Simulation summary

Compound & Symmetry & Case & Functional & Remark & Result \\
\hline
Y2ZnTiO6 & P21/c, No. 14 & electrons & r2SCAN + spin-orbit coupling & - & Seebeck coefficient S at T = 600 K and doping concentration 1e+18 cm⁻³ -714 uV/K; Seebeck coefficient S at T = 600 K and doping concentration 1e+19 cm⁻³ -516 uV/K; Seebeck coefficient S at T = 600 K and doping concentration 1e+20 cm⁻³ -322 uV/K; Seebeck coefficient S at T = 600 K and doping concentration 1e+21 cm⁻³ -152 uV/K \\
PdSeO3 & P21/m, No. 11 & electrons & HSE06 + spin-orbit coupling & - & Seebeck coefficient S at T = 600 K and doping concentration 1e+18 cm⁻³ -699 uV/K; Seebeck coefficient S at T = 600 K and doping concentration 1e+19 cm⁻³ -501 uV/K; Seebeck coefficient S at T = 600 K and doping concentration 1e+20 cm⁻³ -309 uV/K; Seebeck coefficient S at T = 600 K and doping concentration 1e+21 cm⁻³ -151 uV/K \\
Hf3N4 & C2/m & holes & HSE06 + spin-orbit coupling & - & Seebeck coefficient S at T = 600 K and doping concentration 1e+18 cm⁻³ 678 uV/K; Seebeck coefficient S at T = 600 K and doping concentration 1e+19 cm⁻³ 480 uV/K; Seebeck coefficient S at T = 600 K and doping concentration 1e+20 cm⁻³ 284 uV/K; Seebeck coefficient S at T = 600 K and doping concentration 1e+21 cm⁻³ 117 uV/K \\
Bi8Te9 & R-3m, No. 166 & holes & HSE06 + spin-orbit coupling & - & Seebeck coefficient S at T = 600 K and doping concentration 1e+18 cm⁻³ -12 uV/K; Seebeck coefficient S at T = 600 K and doping concentration 1e+19 cm⁻³ -8 uV/K; Seebeck coefficient S at T = 600 K and doping concentration 1e+20 cm⁻³ 16 uV/K; Seebeck coefficient S at T = 600 K and doping concentration 1e+21 cm⁻³ 44 uV/K \\
SrCaMgAsP & Cmc21, No. 36 & electrons & r2SCAN + spin-orbit coupling & - & Seebeck coefficient S at T = 600 K and doping concentration 1e+18 cm⁻³ -495 uV/K; Seebeck coefficient S at T = 600 K and doping concentration 1e+19 cm⁻³ -300 uV/K; Seebeck coefficient S at T = 600 K and doping concentration 1e+20 cm⁻³ -128 uV/K; Seebeck coefficient S at T = 600 K and doping concentration 1e+21 cm⁻³ -56 uV/K \\
vacancy-ordered double perovskite Rb2PdBr6 & Fm-3m, No. 225 & electrons & r2SCAN + spin-orbit coupling & The undoped crystal's own electrons and holes change the coefficient by 10 μV/K or more up to 10¹⁸ per cm³ at 600 K and up to 10¹⁹ at 900 K, and the second set's often at heavier doping and lower temperature too. Those values hang on the gap, and on giving electrons and holes the same relaxation time. r2SCAN usually makes a gap too narrow. HSE06 gives these bands a gap of 1.22 eV & Seebeck coefficient S at T = 600 K and doping concentration 1e+18 cm⁻³ -390 uV/K; Seebeck coefficient S at T = 600 K and doping concentration 1e+19 cm⁻³ -375 uV/K; Seebeck coefficient S at T = 600 K and doping concentration 1e+20 cm⁻³ -193 uV/K; Seebeck coefficient S at T = 600 K and doping concentration 1e+21 cm⁻³ -58 uV/K \\
CdIn4As4S & R3m, No. 160 & holes & r2SCAN + spin-orbit coupling & The undoped crystal's own electrons and holes change the coefficient by 10 μV/K or more up to 10¹⁸ per cm³ at 300 K, up to 10¹⁹ at 600 K and up to 10²⁰ at 900 K, and the second set's often at heavier doping and lower temperature too. Those values, of which some even have their sign reversed, hang on the gap, and on giving electrons and holes the same relaxation time. r2SCAN usually makes a gap too narrow. HSE06 gives these bands a gap of 0.39 eV & Seebeck coefficient S at T = 600 K and doping concentration 1e+18 cm⁻³ -84 uV/K; Seebeck coefficient S at T = 600 K and doping concentration 1e+19 cm⁻³ 178 uV/K; Seebeck coefficient S at T = 600 K and doping concentration 1e+20 cm⁻³ 135 uV/K; Seebeck coefficient S at T = 600 K and doping concentration 1e+21 cm⁻³ 57 uV/K \\
HP-Bi2O3 & P31c, No. 159 & electrons & HSE06 + spin-orbit coupling & - & Seebeck coefficient S at T = 600 K and doping concentration 1e+18 cm⁻³ -454 uV/K; Seebeck coefficient S at T = 600 K and doping concentration 1e+19 cm⁻³ -260 uV/K; Seebeck coefficient S at T = 600 K and doping concentration 1e+20 cm⁻³ -102 uV/K; Seebeck coefficient S at T = 600 K and doping concentration 1e+21 cm⁻³ -62 uV/K \\
α-GaTe & - & holes & HSE06 + spin-orbit coupling & - & Seebeck coefficient S at T = 600 K and doping concentration 1e+18 cm⁻³ 560 uV/K; Seebeck coefficient S at T = 600 K and doping concentration 1e+19 cm⁻³ 363 uV/K; Seebeck coefficient S at T = 600 K and doping concentration 1e+20 cm⁻³ 174 uV/K; Seebeck coefficient S at T = 600 K and doping concentration 1e+21 cm⁻³ 45 uV/K \\
Cu2ZnSnTe2Se2 & Fmm2 & holes & r2SCAN + spin-orbit coupling & The undoped crystal's own electrons and holes change the coefficient by 10 μV/K or more up to 10²⁰ per cm³ at 300 K, up to 10²⁰ at 600 K and up to 10²¹ at 900 K, and the second set's often at heavier doping and lower temperature too. Those values hang on the overlap, and on giving electrons and holes the same relaxation time. r2SCAN can close a real gap. HSE06 gives these bands a gap of 0.19 eV & Seebeck coefficient S at T = 600 K and doping concentration 1e+18 cm⁻³ 13 uV/K; Seebeck coefficient S at T = 600 K and doping concentration 1e+19 cm⁻³ 18 uV/K; Seebeck coefficient S at T = 600 K and doping concentration 1e+20 cm⁻³ 54 uV/K; Seebeck coefficient S at T = 600 K and doping concentration 1e+21 cm⁻³ 91 uV/K \\
ferroelectric LiNbO3 & - & holes & HSE06 + spin-orbit coupling & - & Seebeck coefficient S at T = 600 K and doping concentration 1e+18 cm⁻³ 857 uV/K; Seebeck coefficient S at T = 600 K and doping concentration 1e+19 cm⁻³ 659 uV/K; Seebeck coefficient S at T = 600 K and doping concentration 1e+20 cm⁻³ 462 uV/K; Seebeck coefficient S at T = 600 K and doping concentration 1e+21 cm⁻³ 269 uV/K \\
MgNi3B2 & P6422, No. 181 & holes & r2SCAN + spin-orbit coupling & The undoped crystal's own electrons and holes change the coefficient by 10 μV/K or more up to 10²¹ per cm³ at 300 K, up to 10²¹ at 600 K and up to 10²¹ at 900 K, and the second set's often at heavier doping and lower temperature too. Those values hang on the overlap, and on giving electrons and holes the same relaxation time. r2SCAN can close a real gap & Seebeck coefficient S at T = 600 K and doping concentration 1e+18 cm⁻³ 35 uV/K; Seebeck coefficient S at T = 600 K and doping concentration 1e+19 cm⁻³ 35 uV/K; Seebeck coefficient S at T = 600 K and doping concentration 1e+20 cm⁻³ 37 uV/K; Seebeck coefficient S at T = 600 K and doping concentration 1e+21 cm⁻³ 49 uV/K \\
BaCuSb & P63/mmc, No. 194 & electrons & r2SCAN + spin-orbit coupling & The undoped crystal's own electrons and holes change the coefficient by 10 μV/K or more up to 10²⁰ per cm³ at 300 K, up to 10²⁰ at 600 K and up to 10²¹ at 900 K, and the second set's often at heavier doping and lower temperature too. Those values, of which some even have their sign reversed, hang on the overlap, and on giving electrons and holes the same relaxation time. r2SCAN can close a real gap. HSE06 gives these bands no gap & Seebeck coefficient S at T = 600 K and doping concentration 1e+18 cm⁻³ -6 uV/K; Seebeck coefficient S at T = 600 K and doping concentration 1e+19 cm⁻³ -10 uV/K; Seebeck coefficient S at T = 600 K and doping concentration 1e+20 cm⁻³ -42 uV/K; Seebeck coefficient S at T = 600 K and doping concentration 1e+21 cm⁻³ -81 uV/K \\
InAsS3 & Cmc21 & holes & r2SCAN + spin-orbit coupling & The undoped crystal's own electrons and holes change the coefficient by 10 μV/K or more up to 10¹⁸ per cm³ at 900 K, and the second set's often at heavier doping and lower temperature too. Those values hang on the gap, and on giving electrons and holes the same relaxation time. r2SCAN usually makes a gap too narrow. HSE06 gives these bands a gap of 1.48 eV & Seebeck coefficient S at T = 600 K and doping concentration 1e+18 cm⁻³ 676 uV/K; Seebeck coefficient S at T = 600 K and doping concentration 1e+19 cm⁻³ 478 uV/K; Seebeck coefficient S at T = 600 K and doping concentration 1e+20 cm⁻³ 283 uV/K; Seebeck coefficient S at T = 600 K and doping concentration 1e+21 cm⁻³ 109 uV/K \\
LaVO4 & P21/c, No. 14 & electrons & r2SCAN + spin-orbit coupling & The electrons are so heavy that they may hop rather than move in bands, which the calculation assumes & Seebeck coefficient S at T = 600 K and doping concentration 1e+18 cm⁻³ -818 uV/K; Seebeck coefficient S at T = 600 K and doping concentration 1e+19 cm⁻³ -619 uV/K; Seebeck coefficient S at T = 600 K and doping concentration 1e+20 cm⁻³ -421 uV/K; Seebeck coefficient S at T = 600 K and doping concentration 1e+21 cm⁻³ -222 uV/K \\
ullmannite-type IrSbSe & - & electrons & r2SCAN + spin-orbit coupling & The undoped crystal's own electrons and holes change the coefficient by 10 μV/K or more up to 10¹⁸ per cm³ at 900 K, and the second set's often at heavier doping and lower temperature too. Those values hang on the gap, and on giving electrons and holes the same relaxation time. r2SCAN usually makes a gap too narrow. HSE06 gives these bands a gap of 1.82 eV & Seebeck coefficient S at T = 600 K and doping concentration 1e+18 cm⁻³ -764 uV/K; Seebeck coefficient S at T = 600 K and doping concentration 1e+19 cm⁻³ -566 uV/K; Seebeck coefficient S at T = 600 K and doping concentration 1e+20 cm⁻³ -369 uV/K; Seebeck coefficient S at T = 600 K and doping concentration 1e+21 cm⁻³ -183 uV/K \\
MgSi2B12 & Pnma, No. 62 & holes & r2SCAN + spin-orbit coupling & - & Seebeck coefficient S at T = 600 K and doping concentration 1e+18 cm⁻³ 700 uV/K; Seebeck coefficient S at T = 600 K and doping concentration 1e+19 cm⁻³ 501 uV/K; Seebeck coefficient S at T = 600 K and doping concentration 1e+20 cm⁻³ 303 uV/K; Seebeck coefficient S at T = 600 K and doping concentration 1e+21 cm⁻³ 110 uV/K \\
In4Sn3O12 & P1, No. 1 & electrons & HSE06 + spin-orbit coupling & - & Seebeck coefficient S at T = 600 K and doping concentration 1e+18 cm⁻³ -386 uV/K; Seebeck coefficient S at T = 600 K and doping concentration 1e+19 cm⁻³ -197 uV/K; Seebeck coefficient S at T = 600 K and doping concentration 1e+20 cm⁻³ -62 uV/K \\
Y2CuInS4 & Cmcm, No. 63 & holes & r2SCAN + spin-orbit coupling & The undoped crystal's own electrons and holes change the coefficient by 10 μV/K or more up to 10¹⁸ per cm³ at 900 K, and the second set's often at heavier doping and lower temperature too. Those values hang on the gap, and on giving electrons and holes the same relaxation time. r2SCAN usually makes a gap too narrow. HSE06 gives these bands a gap of 1.35 eV & Seebeck coefficient S at T = 600 K and doping concentration 1e+18 cm⁻³ 555 uV/K; Seebeck coefficient S at T = 600 K and doping concentration 1e+19 cm⁻³ 360 uV/K; Seebeck coefficient S at T = 600 K and doping concentration 1e+20 cm⁻³ 181 uV/K; Seebeck coefficient S at T = 600 K and doping concentration 1e+21 cm⁻³ 80 uV/K \\
Cu2HgSnTe2S2 & C2 & holes & r2SCAN + spin-orbit coupling & The undoped crystal's own electrons and holes change the coefficient by 10 μV/K or more up to 10¹⁹ per cm³ at 300 K, up to 10²⁰ at 600 K and up to 10²⁰ at 900 K, and the second set's often at heavier doping and lower temperature too. Those values, of which some even have their sign reversed, hang on the gap, and on giving electrons and holes the same relaxation time. r2SCAN usually makes a gap too narrow. HSE06 gives these bands a gap of 0.51 eV & Seebeck coefficient S at T = 600 K and doping concentration 1e+18 cm⁻³ -92 uV/K; Seebeck coefficient S at T = 600 K and doping concentration 1e+19 cm⁻³ -1 uV/K; Seebeck coefficient S at T = 600 K and doping concentration 1e+20 cm⁻³ 214 uV/K; Seebeck coefficient S at T = 600 K and doping concentration 1e+21 cm⁻³ 111 uV/K \\
ZrRhBi & F-43m & holes & HSE06 + spin-orbit coupling & - & Seebeck coefficient S at T = 600 K and doping concentration 1e+18 cm⁻³ 594 uV/K; Seebeck coefficient S at T = 600 K and doping concentration 1e+19 cm⁻³ 397 uV/K; Seebeck coefficient S at T = 600 K and doping concentration 1e+20 cm⁻³ 210 uV/K; Seebeck coefficient S at T = 600 K and doping concentration 1e+21 cm⁻³ 77 uV/K \\
SrMgO2 & Pnma, No. 62 & electrons & HSE06 + spin-orbit coupling & - & Seebeck coefficient S at T = 600 K and doping concentration 1e+18 cm⁻³ -457 uV/K; Seebeck coefficient S at T = 600 K and doping concentration 1e+19 cm⁻³ -263 uV/K; Seebeck coefficient S at T = 600 K and doping concentration 1e+20 cm⁻³ -100 uV/K \\
Mg2SnO4 & Pbam, No. 55 & holes & HSE06 + spin-orbit coupling & - & Seebeck coefficient S at T = 600 K and doping concentration 1e+18 cm⁻³ 773 uV/K; Seebeck coefficient S at T = 600 K and doping concentration 1e+19 cm⁻³ 575 uV/K; Seebeck coefficient S at T = 600 K and doping concentration 1e+20 cm⁻³ 381 uV/K; Seebeck coefficient S at T = 600 K and doping concentration 1e+21 cm⁻³ 207 uV/K \\
BaCuSeF & P4/nmm, No. 129 & electrons & r2SCAN + spin-orbit coupling & - & Seebeck coefficient S at T = 600 K and doping concentration 1e+18 cm⁻³ -498 uV/K; Seebeck coefficient S at T = 600 K and doping concentration 1e+19 cm⁻³ -303 uV/K; Seebeck coefficient S at T = 600 K and doping concentration 1e+20 cm⁻³ -129 uV/K \\